Simulation summary

| Formula | Space group | System | Functional | Result | lab value |
|---|---|---|---|---|---|
| tetragonal zinc silicate | I$\bar{4}$2m, No. 121 | at 6 GPa | r2SCAN | lattice parameter a 4.662 angstrom; lattice constant c 7.564 angstrom; density 4.501 g/cc; ⟨d$_{NN}$⟩ 1.715 angstrom; shortest Si nearest-neighbour distance 1.623 angstrom; longest center-to-vertex distance in the Si coordination polyhedron 1.623 angstrom | Zn2SiO4 (willemite, R-3) at ambient pressure: density 3.9 g/cm³ |
| trigonal W$_2$NaCs$_3$O$_8$ | P$\bar{3}$m1, No. 164 | - | LC-ωPBE | theoretical E$_{gap}$ 12.0 eV | - |